{"compound": "HfK₂O₆Ta", "space_group": "Fm3̄m", "method": "SevenNet-l3i5 (machine-learned potential)", "vL (polycrystal) [km s⁻¹]": 6.471, "transverse sound velocity vt of the polycrystalline aggregate [km s⁻¹]": 3.509, "Debye temperature from elastic wave velocities [K]": 486.0}
{"compound": "SiTaTi", "space_group": "Cmcm", "method": "PBEsol", "vL (polycrystal) [km s⁻¹]": 5.814, "transverse sound velocity vt of the polycrystalline aggregate [km s⁻¹]": 3.185, "Debye temperature from elastic wave velocities [K]": 423.8}